Simulation summary

| compound | space group | case | method | surface energy [J/m2] |
|---|---|---|---|---|
| orthorhombic CsCaI3 | Pnma | (010) surface, ending in half a plane of CsI over I | r2SCAN+rVV10 | 0.33 |
| monoclinic CuNb2O6 | P21/c | (011) surface, ending in O over O, Nb, O, NbO, 2 O, O and Nb | r²SCAN | 1.00 |
| (100)-oriented Ruddlesden–Popper Ba3O7Zr2 surface | - | Ba3O7Zr2 termination above Ba3O7Zr2 | r²SCAN | 1.05 |
| (100)-oriented B2 CdYb surface | - | a half-occupied layer of Cd termination above Yb | r²SCAN | 1.05 |
| (011)-oriented BHf3N2 surface | Immm, orthorhombic | a half-occupied layer of Hf termination above N, Hf and B | r²SCAN | 2.67 |
| (10-11)-oriented CrTe2Tl surface | P-3m1, trigonal | a half-occupied layer of Tl termination above Te | r2SCAN+rVV10 | 0.55 |
| (0001)-oriented RbS2Y surface | R-3m, rhombohedral | a half-occupied layer of Rb termination above S | r2SCAN+rVV10 | 0.65 |
| (110)-oriented copper iron selenide surface | P-42m, tetragonal | a half-occupied layer of FeSe termination above CuSe | r²SCAN | 0.53 |
| TbRhIn | P-62m | (10-10) surface, ending in Tb over Rh | r²SCAN | 1.33 |
| CoNi8 | I4/mmm | (110) surface, ending in 3 Ni over CoNi2 | r²SCAN | 2.56 |
| (101)-oriented Al21Pt8 surface | I41/a, tetragonal | Al termination above PtAl3, Pt, Al, PtAl and 4 Al | r²SCAN | 1.50 |
| (401)-oriented Al8Mo3 surface | C2/m, monoclinic | Al8Mo3 termination above Al8Mo3 | r²SCAN | 2.23 |
| (010)-oriented Cd2HgSeTe2 surface | Cmc21, orthorhombic | HgTe2Se termination above 2 Cd | r2SCAN+rVV10 | 0.30 |
| (001)-oriented AgF12Ta2 surface | P-1, triclinic | F termination above F and TaF | r2SCAN+rVV10 | 0.14 |
| (10-1)-oriented BBaLaS4 surface | P21/m, monoclinic | B termination above S | r²SCAN | 0.43 |
| Ca3Cr3(PO4)4 | P-1 | (100) surface, ending in Ca over O | r2SCAN+U | 0.80 |